Simulation summary

TaZnSi₂ (P4/mmm, no. 123) was studied in GGA-PBEsol, where its lowest optical phonon frequency at Γ (imaginary shown as negative) equals 69.85 cm-1.
Within GGA-PBEsol, ScSbS₃ (R3c, no. 161) is found to have a lowest optical phonon frequency at Γ (imaginary shown as negative) of 54.57 cm-1, a mean high-frequency relative permittivity of 11.63 and a polarization-averaged long-wavelength refractive index of 3.410.
GaAl₃P₂Sb₂ (P4̄m2, no. 115) was studied in GGA-PBEsol, where its lowest optical phonon frequency at Γ (imaginary shown as negative) equals 49.75 cm-1.
Within GGA-PBEsol, LuAuO (P4/nmm) is found to have a lowest optical phonon frequency at Γ (imaginary shown as negative) of 40.85 cm-1.
Within PET-MAD-S 1.6 (machine-learned potential), TiNbCN (P3̄m1, no. 164) is found to have a lowest optical phonon frequency at Γ (imaginary shown as negative) of 98.04 cm-1.
Within r²SCAN, La₃GaC (Pm3̄m, no. 221) (in the unit cell of Gd₃GaC) is found to have a lowest optical phonon frequency at Γ (imaginary shown as negative) of -293.3 cm-1.
Within GGA-PBEsol, SrS₄ (C2/c, no. 15) is found to have a lowest optical phonon frequency at Γ (imaginary shown as negative) of 43.68 cm-1.
Within LDA, H₅NI₂ (Imm2, no. 44) is found to have a lowest optical phonon frequency at Γ (imaginary shown as negative) of 53.92 cm-1.
Ni₄SnSiO₈ (F4̄3m, no. 216) (pressurized to 4 GPa) was studied in r²SCAN, where its lowest optical phonon frequency at Γ (imaginary shown as negative) equals 149.5 cm-1.
V₄Co₄SiGe₃ (P4̄3m, no. 215) (pressurized to 16 GPa) was studied in HSE, where its lowest optical phonon frequency at Γ (imaginary shown as negative) equals 165.4 cm-1.
Within r²SCAN, GaAl₅PAs₅ (P3m1, no. 156) ((0001) in-plane biaxial strain of +1.2%) is found to have a lowest optical phonon frequency at Γ (imaginary shown as negative) of 45.33 cm-1, a mean high-frequency relative permittivity of 8.572 and a polarization-averaged long-wavelength refractive index of 2.928.
Ca₂SnO₄ (P2₁/m, no. 11) (pressurized to 4 GPa) was studied in r²SCAN, where its lowest optical phonon frequency at Γ (imaginary shown as negative) equals -140.3 cm-1, its mean high-frequency relative permittivity equals 3.361 and its polarization-averaged long-wavelength refractive index equals 1.833.